Computed values

| Formula | Case | Functional | Remark | Result |
|---|---|---|---|---|
| dried a-SiO2 with strained, exposed Si atoms and 1.4 free OH groups per nm² | C atom (bonded to 2 H and 2 C; the higher in binding energy of 2 such) of intact adsorbed BuSH, at a coverage of 0.69/nm² | PBEsol ΔSCF on r²SCAN+rVV10 geometries | its lab check passed, but had no case like this; one small patch, and a learned potential made the glass; the surface is metastable, as it has a lower form | core-level C 1s binding energy (from the vacuum level of the adsorbate-free surface, calibrated to one measured line) 291.19 eV |
| amorphous HfO2 with 6.7 OH per nm² | C atom (bonded to 2 H, C and S) of intact adsorbed BuSH, coverage 0.84 per nm² | HSE06 ΔSCF on r²SCAN+rVV10 geometries | its lab check passed, but had no case like this; one small patch, and a learned potential made the glass | core-level C 1s binding energy (from the vacuum level of the adsorbate-free surface, calibrated to one measured line) 290.28 eV |
| Mo(110), with half a layer of O in threefold hollows (2×1) | C atom (bonded to 2 H and 2 C; one of 2 alike) of intact adsorbed butanal, coverage 0.89 per nm² | r²SCAN ΔSCF on r²SCAN+rVV10 geometries | its lab check passed, but had no case like this | core-level C 1s binding energy (from the Fermi level, calibrated to one measured line) 284.35 eV |
| bare Ru(0001) surface | C atom (in CO; bonded to O, and to 3 Ru of the surface) of the adsorbed product of the step Ru(dmbd)(CO)3 → Ru(dmbd)(CO)2* + CO* (dmbd = 2,3-dimethylbutadiene), at a coverage of 0.99/nm² | r²SCAN ΔSCF on r²SCAN+rVV10 geometries | its lab check passed, but had no case like this; the product may have lower forms | core-level C 1s binding energy (from the Fermi level, calibrated to one measured line) 284.98 eV |
| bare Ir(111) | C atom (in C14H17Ru; bonded to 2 H and C, and to Ir of the surface) of the adsorbed product of the step Ru(EtCp)2 → C14H17Ru* + H* (Ru(EtCp)2 dissociates at a C-H bond of an ethyl's CH3), coverage 0.98 per nm² | RPBE ΔSCF on r²SCAN+rVV10 geometries | its lab check passed, but had no case like this; the product may have lower forms | core-level C 1s binding energy (from the Fermi level, calibrated to one measured line) 283.20 eV |
| (111)-oriented silicon with its outermost atoms capped 1:1 by OH | C atom (in C3H9Si; bonded to 3 H and Si; one of 3 alike) of the adsorbed product of the step O-H* + SiMe3(NMe2) → O-SiMe3* + HNMe2, at a coverage of 0.87/nm² | r²SCAN ΔSCF on r²SCAN+rVV10 geometries | its lab check passed, but had no case like this; an idealized termination; the product may have lower forms | core-level C 1s binding energy (from the vacuum level of the adsorbate-free surface, calibrated to one measured line) 288.53 eV |
| clean a-Al2O3 slab | C atom (in C2H6Al; bonded to 3 H and Al) of reacted AlMe2Cl (split into C2H6Al (on Al and O) and Cl (on Al)), at a coverage of 0.90/nm² | r²SCAN ΔSCF on r²SCAN+rVV10 geometries | its lab check passed, but had no case like this; one small patch, and a learned potential made the glass; other products may be lower | core-level C 1s binding energy (from the vacuum level of the adsorbate-free surface, calibrated to one measured line) 289.58 eV |